First-principles data

| Crystal | Space group | Method | Theoretical energy band gap [eV] |
|---|---|---|---|
| Cd3BeTe4 | I-42m | HSE06 hybrid DFT | 2.1 |
| CsKCd2BiSb | P3m1 | r2SCAN+rVV10 | 0.0 |
| Rb3CeSb2Te6 | C2/m | HSE06 hybrid DFT | 2.0 |
| Rb3Ag3MgBr8 | R-3m | HSE06 hybrid DFT | 3.8 |
| K3GaO3 | C2/m | HSE06 hybrid DFT | 4.3 |
| Sn3AsSe6 | P21/m | HSE06 hybrid DFT | 0.0 |
| C28H36S2 | P-1 | HSE06 hybrid DFT | 3.5 |
| CuV2O6 | C2/c | HSE06 hybrid DFT | 3.6 |